DFT (PBE) run on magnesium cadmium zinc oxide MgCdZn2O4 [P3m1, No. 156], +2% [11-20] uniaxial strain finished: cell volume per atom = 13.5 Å3/atom
optB88-vdW run on tungsten vanadium carbide WVC2 [Pmm2, No. 25] finished: cell volume per atom = 10.0 Å3/atom